{"formula": "Al5N4As", "sg": "Cm", "case": "O substituting for N (site 1 of 2), 1 in 12", "xc": "TM", "density of states within about 0.4 eV of the Fermi level [states/eV per atom]": 0.065}